DFT results

gaseous Sn(iPr)(NMe2)3⁺, doublet, cation of: tris(dimethylamido)(isopropyl)tin | ωB97X-D3(BJ) | largest N-Sn-N angle 110 degrees
diamond cubic Si, Sb substitutional neighboring interstitial C, charge 0, Cs symmetry, local vibrational mode: the 2nd highest of 3, mainly a stretch of Si-C | HSE06 at r2SCAN's lattice | harmonic wavenumber (64-site cell, one k-point) 891 cm-1
bare Cu(111) slab, reaction Ru(tmm)(CO)3 → Ru(tmm)(CO)2* + CO* (Ru(tmm)(CO)3 = tricarbonyl(trimethylenemethane)ruthenium) at a full inhibitor layer of pyridine (bound by pyridine → C5H4N* + ½ H2; 4.7 per nm²), slab cell with a surface area of 1.48 nm² | rev-vdW-DF2//r2SCAN+rVV10 (remark: not checked against measurements; a higher saddle may lie on the way; a surface atom is drawn up, over an unknown barrier; an unconfirmed saddle) | transition-state energy (relative to the separated reactants) 2.32 eV | activation barrier (from the adsorbed state) 2.74 eV | shift of the transition-state energy by the inhibitor (inhibited less uninhibited surface, each at its best site) 2.39 eV
methylated amorphous SiO2 (a model of SiOCH), with 2.8 Si-CH3 and 1.4 OH per nm², carrying the product of O-H* + Mo(NtBu)2(NMe2)2 → O-Mo(NtBu)2(NMe2)* + HNMe2, reaction Mo(NtBu)2(NMe2)* + H2 → MoH(NtBu)(NHtBu)(NMe2)*, 10 Pa gas pressure, 1.45 nm² cell | transition-state theory on optB88-vdW//r2SCAN+rVV10 (remark: not checked against measurements; one patch of a glass that a learned potential made; the product can fall back, so it assumes a further step that takes 1 s; the reference surface relaxed to a lower form; the slab may have a lower form; with estimated vibrations) | log10 of the net rate per site in s⁻¹, ignoring competing reactions (150 °C) -15.6 | log10 of the net rate per site in s⁻¹, ignoring competing reactions (250 °C) -12.5 | log10 of the net rate per site in s⁻¹, ignoring competing reactions (350 °C) -12.2 | log10 of the net rate per site in s⁻¹, ignoring competing reactions (450 °C) -12.1
a shorted capacitor of wurtzite AlN (0001) between Ru(0001) electrodes, 6 cation planes thick, hcp Ru strained to fit the film, abrupt single-domain model | TASK on r2SCAN+rVV10 geometries (remark: not checked against measurements; the film is so thin that its interfaces distort its middle; sensitive to the k-mesh) | out-of-plane electric field in the film (negative if it opposes the polarization) 1.0 MV/cm
the reaction SiBr2N(CH3)2* → SiBrN(CH3)2* + Br* on Si-terminated ZrSi2(021) (axes c < a < b) | RPBE//rev-vdW-DF2 (remark: no saddle, as the path falls straight to the products) | energy of the proposed path's top above the adsorbed reactant 0.17 eV
solid Al(C9H21Si2)3 (C9H21Si2 has SMILES C[Si](C)(C)C=C[CH-][Si](C)(C)C), molecular crystal in the P1̄ structure, primitive cell of 2 formula units | PBE0-D4//rev-vdW-DF2 (remark: the same calculation in rev-vdW-DF2 missed its lab check on differences between like compounds) | static sublimation energy (no vibrations) 142.8 kJ/mol | sublimation enthalpy at 298 K (estimated as the static energy minus 2RT) 137.8 kJ/mol | D4 dispersion part of the static sublimation energy 180.7 kJ/mol
CHF₃(ads) on bare cubic-phase TaN(100), distorted, coverage 0.65 × 10¹⁴ cm⁻², molecular state | r2SCAN+rVV10 (remark: the thin slab distorts; the surface is metastable, as it has a lower form) | shortest bond from adsorbate F to surface Ta 2.47 Å | largest change in C-F bond length on adsorption 0.045 Å | largest change in C-H bond length on adsorption -0.003 Å
first transition state in the aqueous cleavage of the Si-Si bond of SiH2(OH)-Si(SiH3)2GeH3 (a cluster model of SiGe) by HF, 3 further explicit waters, etchant at 1 mol/L, associative path; at this point: Si-F forms and 2 H transfers | ωB97M-V/SMD//B3LYP-D4 | Si-Si Wiberg bond order (bond to the leaving group) 0.91 | intrinsic atomic orbital charge on the central Si 0.94 e | intrinsic atomic orbital charge on the leaving Si -0.19 e | Si-F Wiberg bond order (forming bond) 0.31
amorphous InGaZnO4, O atom (bonded to 1 In and 2 Ga; 2.61 Å from the defect) at an O vacancy holding one H (charge +1; as H on metal; the missing O was bonded to 2 In, 1 Ga and 1 Zn; nearest metals In at 2.0 Å, Zn at 2.1 Å, Ga at 2.2 Å, In at 2.8 Å and Zn at 3.2 Å) | DFT (r2SCAN) (remark: such values missed their lab check; a learned potential made the glass) | quadrupole coupling C_Q of ¹⁷O 6.37 MHz | field-gradient asymmetry η 0.47
aqueous [Al(C4H2O4)(H2O)4]⁺, octahedral, singlet, ligand bound by 2 carboxyl O; ligand, in any protonation state: maleate | ωB97M-V/SMD//B3LYP-D4 with no outer waters | HOMO energy -10.219 eV | LUMO energy (may be a diffuse state) 0.283 eV | continuum solvation energy -513.4 kJ/mol | dipole moment (about the center of mass) 24.04 D
aqueous cleavage of the Ge-N bond of Ge(OH)3-NHGeH3 (a cluster model of germanium oxynitride) by HCl, 3 additional explicit water molecules, 1 M preassociated etchant, associative pathway | ωB97M-V/SMD//B3LYP-D4 (remark: this method missed its lab check) | gas-phase electronic part of the Gibbs energy barrier at 25 °C 50.2 kJ/mol | continuum solvation part of the Gibbs energy barrier at 25 °C -4.2 kJ/mol | zero-point part of the Gibbs energy barrier at 25 °C -6.9 kJ/mol | thermal enthalpy part of the Gibbs energy barrier at 25 °C -0.4 kJ/mol | entropic (-TΔS) part of the Gibbs energy barrier at 25 °C 0.3 kJ/mol
gaseous LuI2, name: lutetium diiodide | ωB97X-D3(BJ) | harmonic wavenumber (mode 1 of 3 in ascending order) 20 cm-1 | harmonic wavenumber (mode 2 of 3 in ascending order) 166 cm-1 | harmonic wavenumber (mode 3 of 3 in ascending order) 219 cm-1
gas-phase reaction Fe(dmae)3 → Fe(dmae)2 + dmae, dmae: 2-dimethylaminoethoxo | r2SCAN-D4//PBE0-D3(BJ) (remark: not checked against measurements; a ground state's spin is unsure) | bond dissociation enthalpy at 298 K 264.7 kJ/mol
polar Pca2₁ HfO₂ containing Ba on 3.12% of cation sites together with compensating O-site vacancies on 1.56% of O sites, (001) thin film, +1% epitaxial strain, one Hf₃₁BaO₆₃ SQS supercell, lowest unconstrained path found for ferroelectric switching of 32 f.u. | r2SCAN+rVV10 | volume per cation site (at the transition state) 33.88 Å³ | computed band gap (at the transition state) 4.52 eV
unsupported r-HfO₂(111) film (R3, 5 cation layers), hkl for a 5.1 × 5.1 × 5.1 Å cell, 1 × (F⁻ added on the + face, O → F on the − face) per 44 Å² cell | LDA on r2SCAN+rVV10 geometries (remark: not checked against measurements) | energy of the crystal that it was cut from relative to the bulk monoclinic (P21/c) phase 182.9 meV per cation